Computed values

At the r2SCAN + harmonic transition-state theory level, V_O near the interface of SiO2 on Si0.5Ge0.5(001), Si0.5Ge0.5 lattice-matched in plane to Si (5.7 Å into the amorphous SiO2 from interface 1, total charge 0, reaction: Si-Si + HF → Si-F + H-Si) (remark: one path at one site in one model; only H's modes are counted; no tunnelling; not checked against measurements) shows a hydrogen-to-deuterium isotope effect on the backward reaction rate at 125 °C of 2.7 and a hydrogen-to-deuterium isotope effect on the backward reaction rate at 400 °C of 1.9.
According to r2SCAN + harmonic transition-state theory, V_O near the interface of SiO2 on Si0.75Ge0.25(001), Si0.75Ge0.25 lattice-matched in plane to Si (0.9 Å into the Si0.75Ge0.25 from interface 1, total charge 0, reaction: Si-Si + H2O → Si-OH + H-Si) (remark: one path at one site in one model; the bonds that change differ from those named; only H's modes are counted, with one too many at the saddle; no tunnelling; not checked against measurements) has a hydrogen-to-deuterium isotope effect on the backward reaction rate at 125 °C of 0.7 and a hydrogen-to-deuterium isotope effect on the backward reaction rate at 400 °C of 0.8.
At the r2SCAN + harmonic transition-state theory level, a threefold-coordinated Ge atom with one dangling bond and three Ge neighbours, near the interface between HfO2 and Ge(001) (0.7 Å into the Ge from interface 2, the lower (001) face of Ge against HfO2, total charge 0, reaction: Ge-H + HF → Ge-F + H2) (remark: one path at one site in one model; an end point may not be fully relaxed; more than one step, with one saddle converged; HSE06 and r2SCAN have different tops; only H's modes are counted; no tunnelling; not checked against measurements) shows a hydrogen-to-deuterium isotope effect on the backward reaction rate at 125 °C of 1.8 and a hydrogen-to-deuterium isotope effect on the backward reaction rate at 400 °C of 1.8.
At the r2SCAN + harmonic transition-state theory level, a Si dangling bond backed by two Si and one Ge near the interface of the HfO2/SiO2 stack on Si0.75Ge0.25(001) strained to Si (0.4 Å into the Si0.75Ge0.25 from interface 1, the upper (001) face of Si0.75Ge0.25 against SiO2, total charge 0, reaction: Si-H + H2O → Si-OH + H2) (remark: one path at one site in one model; more than one step, with one saddle converged; the products have a lower arrangement; only H's modes are counted; no tunnelling; not checked against measurements) shows a hydrogen-to-deuterium isotope effect on the backward reaction rate at 125 °C of 2.3 and a hydrogen-to-deuterium isotope effect on the backward reaction rate at 400 °C of 2.1.